Compound	Symmetry	Method	Incompressibility [GPa]
monoclinic InGa₃Sb₃As	Pm, monoclinic	DFT (PBEsol)	52
monoclinic Sc₃HF₂Br₃I₃	Cm, monoclinic	SevenNet-l3i5+D3(BJ) (machine-learned potential)	27
tetragonal Y₂ScCu	P4mm, tetragonal	PET-OMat-S (machine-learned potential)	48
trigonal In₅AlP₄As₂	P3m1, trigonal	PET-MAD-S 1.6 (machine-learned potential)	65
tetragonal Ta₄WCr	P4/mmm, tetragonal	PET-OMat-S (machine-learned potential)	208
tetragonal LaCdZnAl₂	I-4m2, tetragonal	HSE06 hybrid DFT	68
L12 TiNi₃	-	HSE12s	214
monoclinic ordered Sn₀.₂₅Si₀.₃₇₅Ge₀.₃₇₅	Pm, monoclinic	PET-OMAD-S (machine-learned potential)	63
tetragonal PdAuAgCu	I-4m2, tetragonal	PET-OMat-S (machine-learned potential)	129
Ag4Al	Immm	r2SCAN meta-GGA	108
cubic TiW₃	Fm-3m, cubic	r2SCAN meta-GGA	262
orthorhombic ZrRhPdAu	Pmmm, orthorhombic	HSE06 hybrid DFT	197